First-principles data

Compound & Space group & System & Theory & E_surf of the energetically preferred (001) termination in the Si-rich limit [J m-2] \\
\hline
Ir3Si & I4/mcm & face: (0 0 1), rich: Si & r2SCAN & 2.59 \\